We ran PBE on Ti incorporated on the Hf sublattice (site 2 of 2) in ordered Hf₀.₆Zr₀.₄N [C2/m] (on 1 of 9 sublattice sites) and found that its density of states within about 0.4 eV of the Fermi energy is 0.318 states/eV per atom.

When B2 CoFe is calculated with PBEsol, the density of states within about 0.4 eV of the Fermi energy is 0.716 states/eV per atom, the spin polarization around the Fermi energy is -54.95 % and the highest spin magnetic moment among all atomic sites is 2.736 Bohr magnetons. Experimentally, it has an ordered moment of 2.9 μB (for Fe, ordered alloy, neutron diffraction and magnetometer).

When Co incorporated on the Fe sublattice in L12 Ni₃Fe [Pm-3m] (on 1 of 8 sublattice sites) is calculated with PBE, the density of states within about 0.4 eV of the Fermi energy is 0.970 states/eV per atom, the spin polarization around the Fermi energy is -63.04 %, the total spin magnetic moment of the cell is 37.5 Bohr magnetons and the highest spin magnetic moment among all atomic sites is 2.915 Bohr magnetons.

When FeCoPtNi [P4/mmm] is calculated with r²SCAN, the density of states within about 0.4 eV of the Fermi energy is 0.642 states/eV per atom, the spin polarization around the Fermi energy is -50.60 % and the highest spin magnetic moment among all atomic sites is 3.193 Bohr magnetons.

When F incorporated on the O sublattice (5-fold site) in calcium iridate (CaIrO₃) [Cmcm] (on 1 of 18 sublattice sites) is calculated with vdW-DF-cx, the density of states within about 0.4 eV of the Fermi energy is 0.475 states/eV per atom, the spin polarization around the Fermi energy is -5.75 %, the total spin magnetic moment of the cell is 2.132 Bohr magnetons and the highest spin magnetic moment among all atomic sites is 0.245 Bohr magnetons.

We ran PBE on a neutral N interstitial in Mo₂AlC MAX phase (cell size N_atoms = 32) and found that its density of states within about 0.4 eV of the Fermi energy is 0.546 states/eV per atom.

When Nb incorporated on the Mo sublattice in WMo₂C₃ [P-6m2] (on 1 of 8 sublattice sites) is calculated with PBEsol, the density of states within about 0.4 eV of the Fermi energy is 0.249 states/eV per atom.

We ran LDA on PbCdSeS [I-4m2] and found that its density of states within about 0.4 eV of the Fermi energy is 0.162 states/eV per atom.

When Ga incorporated on the Zn sublattice in zinc silicon arsenide (ZnSiAs₂) [R3m] (7.69% Ga substitution) is calculated with LDA, the density of states within about 0.4 eV of the Fermi energy is 0.163 states/eV per atom.

We ran PBEsol on ordered MgAl₀.₂₅In₀.₇₅ [R-3m] and found that its density of states within about 0.4 eV of the Fermi energy is 0.396 states/eV per atom, its frequency of the highest optical mode at Γ in the computed cell is 259.0 cm⁻¹ and its mixing enthalpy with respect to R-3m MgAl and R-3m MgIn is 17.08 meV/atom.

When RuCoIrNiSi₈ [P2/m] is calculated with PBEsol, the density of states within about 0.4 eV of the Fermi energy is 0.354 states/eV per atom.

When δ-molybdenum mononitride [P6₃mc] is calculated with r²SCAN+rVV10, the density of states within about 0.4 eV of the Fermi energy is 0.363 states/eV per atom.

When FeRu [C2/m] is calculated with vdW-DF-cx, the density of states within about 0.4 eV of the Fermi energy is 1.117 states/eV per atom, the orientationally averaged unscreened plasma frequency is 7.146 eV and the ρ_0λ averaged over transport directions is 4.723 10⁻¹⁶ Ω m².

When a neutral Ru-on-Al antisite in B2 RuAl [Pm-3m] (32-atom cell) is calculated with r²SCAN, the density of states within about 0.4 eV of the Fermi energy is 0.779 states/eV per atom.

We ran GFN1-xTB (tight binding) on a neutral vacancy on the Nb sublattice in a sheet of niobium disulfide (NbS₂) (cell size N_atoms = 36) and found that its density of states within about 0.4 eV of the Fermi energy is 0.905 states/eV per atom.

We ran revPBE on Ga incorporated on the Si sublattice in CaF2-type cobalt disilicide (on 1 of 16 sublattice sites) and found that its density of states within about 0.4 eV of the Fermi energy is 0.405 states/eV per atom.

We ran LAK on Bi substituting for Se in GeSb2Se2Te2 [R-3m] (1 in 8) and found that its density of states within about 0.4 eV of the Fermi energy is 0.348 states/eV per atom.

We ran PBE on a neutral vacancy on the C sublattice in YB₂C₂ [C2/m] (cell size N_atoms = 30) and found that its density of states within about 0.4 eV of the Fermi energy is 0.180 states/eV per atom.

We ran r²SCAN on MoSiC2 [P-4m2] and found that its density of states within about 0.4 eV of the Fermi energy is 0.634 states/eV per atom.

We ran PBE+D3(BJ) on a neutral Ti vacancy in TiPt2S2Se4 [P3m1] (36-atom cell) and found that its density of states within about 0.4 eV of the Fermi energy is 0.290 states/eV per atom.

We ran WC on WSiC₂ [P3m1] and found that its density of states within about 0.4 eV of the Fermi energy is 0.295 states/eV per atom.

We ran LDA on a neutral vacancy on the Hf sublattice in HfZrTiN₃ [P3m1] (cell size N_atoms = 24) and found that its density of states within about 0.4 eV of the Fermi energy is 0.313 states/eV per atom.

We ran LDA on cubic magnesium stannide and found that its density of states within about 0.4 eV of the Fermi energy is 0.111 states/eV per atom.

We ran vdW-DF-C09 on CoCuSi₄ [R-3m] and found that its density of states within about 0.4 eV of the Fermi energy is 0.293 states/eV per atom.

When TaW₃Mo₂ [Cm] is calculated with PBEsol, the density of states within about 0.4 eV of the Fermi energy is 0.439 states/eV per atom.

When N substituting for Se (next to 3 Nb) in WNbS2Se2 [P3m1] (1 in 8) is calculated with PBE+D3(BJ), the density of states within about 0.4 eV of the Fermi energy is 0.373 states/eV per atom.

We ran r²SCAN on As incorporated on the Si sublattice in Ti₃Co₃GeSi₂ [P-62m] (25% As substitution) and found that its density of states within about 0.4 eV of the Fermi energy is 0.663 states/eV per atom.

We ran PBEsol on neutral antisite C on the Ge sublattice in Sn₂CGe [P-4m2] (cell size N_atoms = 32) and found that its density of states within about 0.4 eV of the Fermi energy is 0.182 states/eV per atom.

When the (11-20) surface of breithauptite (NiSb) [P63/mmc] (5.9 Å film) is calculated with PBE, the density of states within about 0.4 eV of the Fermi energy is 0.737 states/eV per atom.

We ran LDA on Au2SiP2 [Cmcm] and found that its density of states within about 0.4 eV of the Fermi energy is 0.310 states/eV per atom.

When N substituting for C (site 3 of 3) in WTi4C5 [R-3m] (20% N) is calculated with r²SCAN, the density of states within about 0.4 eV of the Fermi energy is 0.289 states/eV per atom.

When TaTi₃Si₄ [Pmmm] is calculated with vdW-DF-C09, the density of states within about 0.4 eV of the Fermi energy is 0.600 states/eV per atom.